Task: estimate the r2SCAN molecular dynamics result for the recoil ejection of F from the surface of amorphous HfO2 with 6.7 OH per nm², then modified (OH replaced by F: 0.8 per nm²) (kick along the outward normal to the F atom, which has 1 F-Hf bond to the surface and is outermost, 1.19 nm² cell at 0 K, one trajectory after a recoil of 8.367 eV) (remark: the fragment may still share charge with the slab where its flight was stopped; a learned potential made the glass).
Answer: F rise (t = 5.97 fs) 0.54 Å, F rise (t = 12.51 fs) 1.07 Å, F rise (t = 18.52 fs) 1.52 Å, F rise (t = 26.44 fs) 2.05 Å, F rise (t = 35.11 fs) 2.58 Å and F rise (t = 42.61 fs) 3.01 Å